[DFT (PBEsol)] Ga3PAs2 (Imm2), (100) surface, 3.9 Å film: mean distance to the closest neighbouring atom = 2.336 Å, vertical distance between the film's topmost and bottommost nuclei = 2.567 Å, shortest nearest-neighbor distance = 2.288 Å
[DFT (PBEsol)] Hg2SSe (Cm), (010) surface, 10.6 Å film: mean distance to the closest neighbouring atom = 2.528 Å, vertical distance between the film's topmost and bottommost nuclei = 8.957 Å, shortest nearest-neighbor distance = 2.382 Å
[rev-vdW-DF2] SnPbO2 (P4/nmm), sheet, 4 layers: mean distance to the closest neighbouring atom = 2.279 Å, vertical height h between the lowest and highest atoms = 17.62 Å, average layer-to-layer distance = 5.096 Å
[DFT (PBEsol)] tetragonal NiPdPtCo(110) slab (P4mm), 5.6 Å film: mean distance to the closest neighbouring atom = 2.549 Å, vertical distance between the film's topmost and bottommost nuclei = 3.803 Å, shortest nearest-neighbor distance = 2.501 Å
[DFT-LDA] hexagonal MoTaC2(11-20) slab (P-6m2), 7.3 Å film: mean distance to the closest neighbouring atom = 2.092 Å, vertical distance between the film's topmost and bottommost nuclei = 5.748 Å, shortest nearest-neighbor distance = 1.989 Å
[r2SCAN meta-GGA] rhombohedral ZnHg4Te5(11-20) slab (R3m), 6.8 Å film: mean distance to the closest neighbouring atom = 2.740 Å, vertical distance between the film's topmost and bottommost nuclei = 5.073 Å, shortest nearest-neighbor distance = 2.596 Å
[DFT (PBE)] tetragonal AlV(110) slab (P4/mmm), 7.6 Å film: mean distance to the closest neighbouring atom = 2.613 Å, vertical distance between the film's topmost and bottommost nuclei = 5.803 Å, shortest nearest-neighbor distance = 2.554 Å
[DFT (PBEsol)] orthorhombic TiZrO4(110) slab (Pmc2_1), 3.6 Å film: mean distance to the closest neighbouring atom = 1.869 Å, vertical distance between the film's topmost and bottommost nuclei = 2.510 Å, shortest nearest-neighbor distance = 1.826 Å
[r²SCAN+D3(BJ)] monoclinic BiSb3S3Te3 (Cm), isolated sheet, 2 layers: mean distance to the closest neighbouring atom = 2.796 Å, vertical height h between the lowest and highest atoms = 16.99 Å, average layer-to-layer distance = 9.972 Å
[r2SCAN meta-GGA] Na3As-type Na3Sb(0001) slab, 4.8 Å film: mean distance to the closest neighbouring atom = 3.042 Å, vertical distance between the film's topmost and bottommost nuclei = 3.011 Å, shortest nearest-neighbor distance = 3.012 Å
[r²SCAN+D3(BJ)] γ-InSe (R3m), sheet, 2 layers: mean distance to the closest neighbouring atom = 2.645 Å, vertical height h between the lowest and highest atoms = 13.79 Å, average layer-to-layer distance = 8.463 Å
[DFT (PBEsol)] rhombohedral InScN2(10-10) slab (R-3m), 4.7 Å film: mean distance to the closest neighbouring atom = 2.095 Å, vertical distance between the film's topmost and bottommost nuclei = 4.988 Å, shortest nearest-neighbor distance = 1.976 Å
[r2SCAN meta-GGA] orthorhombic Ga4CoTh(110) slab (Cmcm), 4.0 Å film: mean distance to the closest neighbouring atom = 2.427 Å, vertical distance between the film's topmost and bottommost nuclei = 2.547 Å, shortest nearest-neighbor distance = 2.355 Å
[DFT (PBE)] ScBi3Sb4Se4Te8, sheet: mean distance to the closest neighbouring atom = 2.932 Å, vertical height h between the lowest and highest atoms = 7.237 Å, cell parameter a = 8.513 Å, b-axis lattice constant = 14.77 Å, average distance from Bi to its 6 nearest neighbors = 3.099 Å, average distance from Sc to its 6 nearest neighbors = 2.878 Å
[DFT (PBEsol)] zinc-blende HgTe(110) slab, 6.9 Å film: mean distance to the closest neighbouring atom = 2.774 Å, vertical distance between the film's topmost and bottommost nuclei = 4.980 Å, shortest nearest-neighbor distance = 2.764 Å
[rev-vdW-DF2] molybdite (MoO3), isolated sheet, 1 layer: mean distance to the closest neighbouring atom = 1.769 Å, vertical height h between the lowest and highest atoms = 6.321 Å, cell parameter a = 3.689 Å, b-axis lattice constant = 3.876 Å
[DFT (PBEsol)] Fe3NiB2 (Fmm2), (110) surface, 5.4 Å film: mean distance to the closest neighbouring atom = 2.041 Å, vertical distance between the film's topmost and bottommost nuclei = 4.621 Å, shortest nearest-neighbor distance = 1.955 Å
[DFT (PBE)] rhombohedral NbVC2(10-10) slab (R-3m), 3.6 Å film: mean distance to the closest neighbouring atom = 2.036 Å, vertical distance between the film's topmost and bottommost nuclei = 2.216 Å, shortest nearest-neighbor distance = 1.990 Å
[DFT (PBE)] Nb(111) slab, 8.6 Å film: mean distance to the closest neighbouring atom = 2.695 Å, vertical distance between the film's topmost and bottommost nuclei = 6.975 Å, shortest nearest-neighbor distance = 2.595 Å
[DFT-LDA] InN(10-10) slab, 6.1 Å film: mean distance to the closest neighbouring atom = 2.044 Å, vertical distance between the film's topmost and bottommost nuclei = 4.038 Å, shortest nearest-neighbor distance = 2.021 Å
[DFT (PBEsol)] monoclinic Ga3In2As5(100) slab (C2), 13.8 Å film: mean distance to the closest neighbouring atom = 2.520 Å, vertical distance between the film's topmost and bottommost nuclei = 12.44 Å, shortest nearest-neighbor distance = 2.434 Å
[DFT (PBE)] L11 AgPt(10-10) slab (R-3m), 4.9 Å film: mean distance to the closest neighbouring atom = 2.705 Å, vertical distance between the film's topmost and bottommost nuclei = 4.171 Å, shortest nearest-neighbor distance = 2.635 Å
[PBE+D3(BJ)] monoclinic AlCuI4 (C2/m), isolated sheet, 3 layers: mean distance to the closest neighbouring atom = 2.752 Å, vertical height h between the lowest and highest atoms = 16.62 Å, average layer-to-layer distance = 6.627 Å
[PBE+D3(BJ)] monoclinic ReMoS2Se2 (Cm), isolated sheet, 2 layers: mean distance to the closest neighbouring atom = 2.427 Å, vertical height h between the lowest and highest atoms = 9.611 Å, average layer-to-layer distance = 6.181 Å